We ran DFT (r2SCAN) on YTh2O2Se3 (I4/mmm) and found that its rigidity modulus is 45 GPa and its elastic modulus is 117 GPa.
We ran optB86b-vdW on Mg₂Si₂Te₃ (R3̄m) and found that its theoretical band gap E_g is 0.0 eV.
When CuFeO₂ (I2₁3) is calculated with r²SCAN+U, the energy gain of noncollinear order over the lowest collinear state is 19.2 meV per magnetic atom, the non-collinear energy gain ΔE at fixed cell and atomic positions is 21.5 meV per magnetic atom, the energy gain of noncoplanar order over the lowest coplanar or collinear state is 0.0 meV per magnetic atom, the energy gain of the lowest magnetic state found (collinear or noncollinear) over the trial's own order is 19.2 meV per magnetic atom, the angle between the nearest non-collinear spins is 120 deg and the net moment per magnetic atom from an unconstrained noncollinear calculation is 0.00 μB.
When La₂TcO₅ (P2₁/c) is calculated with hybrid DFT (HSE06), the E_f is -2.9 eV atom⁻¹.